With PET-OMat-S (machine-learned potential), we obtain for Mo6Al7 intermetallic (R-3m, rhombohedral) a lowest Γ-point phonon frequency excluding acoustic modes (imaginary reported as negative) of 105.3 cm^-1.
Calculations on the magnesium manganese bromide MgMnBr6 (P312, trigonal) with WC yield a lowest Γ-point phonon frequency excluding acoustic modes (imaginary reported as negative) of 56.40 cm^-1.
With PET-MAD-S 1.6 (machine-learned potential), we obtain for Li2CuPS4 (Pc, monoclinic) a lowest Γ-point phonon frequency excluding acoustic modes (imaginary reported as negative) of 68.89 cm^-1.
Calculations on the iron aluminum silicide Fe2Al2Si (P-3m1, trigonal) with DFT (PBEsol) yield a lowest Γ-point phonon frequency excluding acoustic modes (imaginary reported as negative) of 181.6 cm^-1.
Calculations on BiAt3 (R-3, rhombohedral) with rev-vdW-DF2 yield a lowest Γ-point phonon frequency excluding acoustic modes (imaginary reported as negative) of 26.08 cm^-1.
With PET-MAD-S 1.6 (machine-learned potential), we obtain for the thallium vanadium fluoride TlVF8 (Amm2, orthorhombic) a lowest Γ-point phonon frequency excluding acoustic modes (imaginary reported as negative) of 37.90 cm^-1.
Calculations on the copper nitride CuN2 (R-3m, rhombohedral) with r²SCAN+D3(BJ) yield a lowest Γ-point phonon frequency excluding acoustic modes (imaginary reported as negative) of 341.9 cm^-1.
Calculations on HfPd8 intermetallic (I4/mmm, tetragonal) with GFN1-xTB (tight binding) yield a lowest Γ-point phonon frequency excluding acoustic modes (imaginary reported as negative) of 75.36 cm^-1.
With MACE-MPA-0 (machine-learned potential), we obtain for InSbSe2 (C2/c, monoclinic) a lowest Γ-point phonon frequency excluding acoustic modes (imaginary reported as negative) of -132.3 cm^-1.
With MACE-MPA-0 (machine-learned potential), we obtain for CrRhF6 (P-31c) a lowest Γ-point phonon frequency excluding acoustic modes (imaginary reported as negative) of 110.2 cm^-1.
Calculations on the titanium tungsten carbide Ti5WC2 (Pm, monoclinic) with PET-OMat-S (machine-learned potential) yield a lowest Γ-point phonon frequency excluding acoustic modes (imaginary reported as negative) of 91.52 cm^-1.
With SevenNet-l3i5 (machine-learned potential), we obtain for Nb2Ti4Cu3 intermetallic (P-3m1, trigonal) a lowest Γ-point phonon frequency excluding acoustic modes (imaginary reported as negative) of 47.88 cm^-1.